Calculated properties

transition-state theory on r2SCAN+rVV10 run on amorphous SiO2 with 4.1 OH/nm², reaction O-[C5H13O2Si]* + Hf(NMe2)4 → O-Hf(NMe2)3* + [C5H13O2Si]NMe2 (Hf(NMe2)4 = tetrakis(dimethylamido)hafnium) at a full inhibitor layer of trimethoxy(propyl)silane (bound by Si(nPr)(OMe)3 + H* → SiC5H13O2* + CH4O; 2.8 per nm²), less one molecule per cell,, 1.45 nm² cell, gas at 10 Pa (remark: not checked against measurements; an unconfirmed saddle; one patch of a glass that a learned potential made; the slab has a lower form; with estimated vibrations) finished: log10(ν / s⁻¹) of the reaction out of the adsorbed state at 250 °C = 10.9, log10(k/s⁻¹) from the adsorbed state at 250 °C = -8.9
transition-state theory on r2SCAN+rVV10 run on clean ruthenium (0001) surface, reaction Ru(tmm)(CO)3 → Ru(tmm)(CO)3* (between the inhibitors; Ru(tmm)(CO)3 = tricarbonyl(trimethylenemethane)ruthenium) at a full inhibitor layer of isopropanol (bound by iPrOH → C3H7O* + ½ H2; 3.8 per nm²), 1.57 nm² cell, gas at 10 Pa (remark: not checked against measurements; from a constrained structure, not a true saddle; the top may be a constrained point on the way into the layer; with estimated vibrations) finished: log10(ν / s⁻¹) of the reaction out of the adsorbed state at 250 °C = 12.8, log10(k/s⁻¹) from the adsorbed state at 250 °C = 3.8